First-principles data

[r²SCAN+D3(BJ)] TiHf2TaSe8 [C2/m]: DOS within ~0.4 eV of E_F = 0.335 states/eV per atom
[vdW-DF2] orthorhombic CaMgAg6 [#25], gold atom occupying a silver lattice site (Au_Ag) (site 3 of 4), 1 in 24 (remark: doubtful: the cells may differ in a second way, such as a distortion that only some of them made, so their differences needn't come from the stated change): DOS within ~0.4 eV of E_F = 0.350 states/eV per atom
[optPBE-vdW] T′-lanthanum copper oxide [#139], antimony atom occupying a copper lattice site (Sb_Cu), 1 in 5 (remark: doubtful: the average over energy may be far from the value at the Fermi level itself, and can even change the other way): DOS within ~0.4 eV of E_F = 0.113 states/eV per atom
[HISS] rhombohedral Mg3Rh3Bi [#166], arsenic atom occupying a bismuth lattice site (As_Bi), 1 in 4: DOS within ~0.4 eV of E_F = 0.333 states/eV per atom
[r²SCAN] tetragonal Mn2CuCoSe4 [#111]: DOS within ~0.4 eV of E_F = 0.409 states/eV per atom, near-E_F spin polarization = 77.82 %, highest spin magnetic moment among all atomic sites = 3.842 μ_B
[WC] tetragonal TiNb2Ru6Al3 [#139]: DOS within ~0.4 eV of E_F = 0.500 states/eV per atom
[GGA-PBEsol] Ti6PtSn2 [P-62m], neutral Pt-on-Ti antisite (14-fold site), 27-atom cell: DOS within ~0.4 eV of E_F = 1.041 states/eV per atom
[r²SCAN] rhombohedral W2TiSi2C5 [#160], neutral tungsten-on-silicon antisite (W_Si) (site 1 of 2), 40-atom cell: DOS within ~0.4 eV of E_F = 0.361 states/eV per atom
[GGA-PBEsol] Ni2Cu7 [P-31m]: DOS within ~0.4 eV of E_F = 0.577 states/eV per atom
[r²SCAN+SOC] tetragonal Ca2PtZn3Ga4 [#115], zirconium atom occupying a calcium lattice site (Zr_Ca), 1 in 8: DOS within ~0.4 eV of E_F = 0.381 states/eV per atom
[MS2] hexagonal Mg3AlB8 [#191], neutral aluminum vacancy (V_Al), 48-atom cell: DOS within ~0.4 eV of E_F = 0.190 states/eV per atom
[r²SCAN] rhombohedral RuCu3O6 [#148], iridium atom occupying a ruthenium lattice site (Ir_Ru) (site 1 of 2), 1 in 4 (remark: doubtful: the average over energy may be far from the value at the Fermi level itself, and can even change the other way): DOS within ~0.4 eV of E_F = 0.382 states/eV per atom
[GGA-PBEsol] trigonal Ta5W2CN6 [#156], niobium atom occupying a tantalum lattice site (Nb_Ta) (site 3 of 5), 6.67% Nb: DOS within ~0.4 eV of E_F = 0.308 states/eV per atom
[HSE06] orthorhombic Sc4B7C [#65], close pair: DOS within ~0.4 eV of E_F = 0.210 states/eV per atom
[GGA-PBEsol] Sc6NiGa2 [P-62m]: DOS within ~0.4 eV of E_F = 1.297 states/eV per atom, near-E_F spin polarization = 5.14 %, highest spin magnetic moment among all atomic sites = 0.177 μ_B
[HSE06] Hf2VN3 [P-3m1] (remark: doubtful): DOS within ~0.4 eV of E_F = 0.386 states/eV per atom